- amorphous InGaZnO4 of low density (4.75 g/cm³), O atom (bonded to 2 In and 1 Ga at 1.84 to 2.41 Å), defect-free, quenched sample 2: HSE06 on r2SCAN geometries (remark: such values missed their lab check; a learned potential made the glass) oxygen-17 quadrupolar coupling C_Q -4.83 MHz